Simulation summary

HSE06-D3//r²SCAN+rVV10 predicts that aniline adsorbed on GaN(0001), with OH on three in four of the top Ga atoms and H2O on the rest (coverage 0.95 per nm², reacted: C6H8N (with H from the surface, unbound)) (remark: not checked against measurements; the slab has an unscreened polarization field; the surface is metastable, as it has a lower form; other products may be lower) has an E<sub>ads</sub> for reactive adsorption from the gas phase (negative if exothermic) of -0.97 eV.

r²SCAN on r²SCAN+rVV10 geometries predicts that an S atom (in C2H5S; bonded to C, and to 3 Ru of the surface) of the adsorbed product of the step EtSH → SEt* + H* (EtSH dissociates at a bond to H) on bare Ru(0001) (coverage 0.99 per nm²) (remark: the product may have lower forms) has a S Bader charge (ground state) of -0.33 e, a Bader charge of S with the core hole (hole charge included) of -0.37 e and a change in adsorbate Bader electron population from the ground state to the core-hole state (overestimates electron transfer) of 0.89.

B2GP-PLYP-D3(BJ)//ωB97X-D3(BJ) gives the gas-phase dissociative ionization e⁻ + SbCl2(NMe2) → SbCl(NMe2) + Cl⁺ + 2 e⁻ (remark: not checked against measurements) a 0 K thermochemical threshold energy of 16.36 eV.

optB88-vdW//rev-vdW-DF2 predicts that the (210) surface of TiSi (Pnma) (outer planes as cut: Si2/Si2/Ti2/Ti2 at depths of 0.0/1.6/1.8/2.3 Å, axes: 6.5 × 3.6 × 5.0 Å) (remark: not checked against measurements) has a work function φ of 5.16 eV.

transition-state theory on r²SCAN+rVV10 predicts that the reaction RuO4 → RuO3* + O* at a full inhibitor layer of pyrrole (bound by pyrrole → C4H4N* + ½ H2; 3.9 per nm²), less one molecule per cell, on bare (100) face of TiN (1.78 nm² cell, gas at 10 Pa) (remark: not checked against measurements; an unconfirmed saddle; the inhibitors move aside, over an unknown barrier; with estimated vibrations) has a log10 of the reactive sticking coefficient at 250 °C of 0.0.

HSE06 hybrid DFT predicts that a hydrogen–phosphorus defect pair (H<sub>i</sub>–P<sub>Si</sub>) in alpha-quartz SiO<sub>2</sub> (#154) (charge -1, spin 1/2, about C1 symmetry, nucleus: H with 1 P at 1.44 Å, part of the defect, 1.44 Å from the atom with the most spin) (remark: this charge is never the stable one) has an A<sub>iso</sub>(¹H) of 177 MHz, a ¹H anisotropic hyperfine constant b (A∥ = a + 2b) of 4.95 MHz, a net spin within the atom's Voronoi cell of 0.132 electrons and a PAW-sphere s spin population of the atom of 0.045 electrons.

binary-encounter-Bethe (BEB) theory on Hartree-Fock orbitals with an ωB97M-V threshold gives gaseous (SiMe2O)3 (name: hexamethylcyclotrisiloxane) (remark: not checked against measurements) an electron collisional ionisation rate coefficient in a Maxwellian plasma with kT_e = 2 eV of 3.3e-16 m³/s, an electron collisional ionisation rate coefficient in a Maxwellian plasma with kT_e = 3 eV of 3.4e-15 m³/s, an electron collisional ionisation rate coefficient in a Maxwellian plasma with kT_e = 5 eV of 2.8e-14 m³/s and an electron collisional ionisation rate coefficient in a Maxwellian plasma with kT_e = 10 eV of 1.7e-13 m³/s.

PBE0-D3(BJ) gives the gas-phase reaction ReCl5 → ReCl4 + Cl (remark: a ground state's spin is unsure) a ΔH<sub>diss</sub>(298 K) of the bond of 263.7 kJ mol⁻¹ and a reaction entropy ΔS<sub>r</sub> (298 K, 1 bar) of 148 J/(mol K).

HISS predicts that an O vacancy with added NH near the interface of amorphous SiO<sub>2</sub> on amorphous InGaZnO<sub>4</sub> (5.6 Å into the amorphous SiO2 from interface 1) (remark: one site in one model; the same calculation in HSE06 missed its lab check) has an E<sub>t</sub> − E<sub>v</sub> (+2/+1), a-InGaZnO<sub>4</sub> of 1.06 eV and an E<sub>t</sub> − E<sub>v</sub> (+1/0), a-InGaZnO<sub>4</sub> of 1.98 eV.

DFT (PBEsol) predicts that defective SrTiO<sub>3</sub> (perovskite, 4 f.u. cell, 1 Ti vacancy + 2 O vacancies) (lowest arrangement found, stress-free, space group P1, pseudocubic axes a ≤ b ≤ c) (remark: the same calculation in r2SCAN+rVV10 missed its lab check; functionals disagree on whether it's polar; the cell is polar, so this may be a frozen ferroelectric's response; omits the quantum motion that keeps real SrTiO3 non-polar) has a soft phonon frequency for polarization along a of 153 cm⁻¹, a soft-mode frequency along the b axis of 163 cm⁻¹, a soft-mode frequency (E ∥ c) of 64 cm⁻¹, a soft-mode fraction of the ionic dielectric constant along a of 0.11, a relative weight of the soft mode in the phonon part of the permittivity (E ∥ b) of 0.14 and a soft-mode fraction of the ionic dielectric constant along c of 0.25.

transition-state theory on optB88-vdW//r²SCAN+rVV10 predicts that the reaction [C2H4O]H* + MoO2Cl2 → [C2H4O]MoO2Cl* + HCl at a full inhibitor layer of ethanol (bound by EtOH → C2H5O* + ½ H2; 4.2 per nm²) on bare Pt(111) (1.67 nm² cell, gas at 10 Pa) (remark: not checked against measurements; an unconfirmed saddle; the reference layer relaxed to a lower form; with estimated vibrations) has a k<sub>B</sub> T² d ln k/dT for the reaction from the adsorbed state at 400 °C of 0.41 eV, a log10 of the surface reaction rate constant relative to the adsorbed state, k in s⁻¹, T = 400 °C of 10.2, a log10 k<sub>r</sub> (reverse reaction, k<sub>r</sub> in s⁻¹) at 400 °C of 11.2 and a log10 of the reactive sticking coefficient at 400 °C of -3.7.

scalar-relativistic r²SCAN gives an isolated neutral Na–Fe atom pair (lowest electronic state found, positive if the Fe end is positive) an electric dipole moment at an internuclear distance of 1.6 Å of -3.04 D, an electric dipole moment at an internuclear distance of 1.8 Å of -3.10 D, an electric dipole moment at an internuclear distance of 2 Å of -3.29 D, an electric dipole moment at an internuclear distance of 2.2 Å of -3.55 D and an electric dipole moment at an internuclear distance of 2.4 Å of -3.86 D.